Calculated properties

(111) surface of iridium with 25% of its fcc hollows occupied by oxygen in a 2×2 superstructure, surface Ir atom (bonded to 9 Ir, and to Cl of the adsorbate; 1.2 Å below the adsorbate-free surface's top heavy atom) beside intact adsorbed GaCl3, surface coverage 0.98 nm⁻² by r²SCAN+rVV10 (remark: at best metastable, as a reacted form is lower) -> shortest bond length Ir-Ir 2.72 Å, longest bond length Ir-Ir 2.74 Å, bond length Ir-Cl (to the adsorbate) 2.44 Å